{"formula": "Zn₃CuV", "sg": "C2/m", "xc": "DFT (r2SCAN)", "formation energy relative to the convex hull [meV atom⁻¹]": 110}
{"formula": "Mg2In8Al", "sg": "P4/mmm", "xc": "DFT (r2SCAN)", "formation energy relative to the convex hull [meV atom⁻¹]": 52}
{"formula": "Cs2NpSnTe4", "sg": "P2/m", "xc": "r²SCAN+rVV10", "formation energy relative to the convex hull [meV atom⁻¹]": 54}
{"formula": "AlRh₆Cr₅", "sg": "Immm", "xc": "DFT (r2SCAN)", "formation energy relative to the convex hull [meV atom⁻¹]": 35}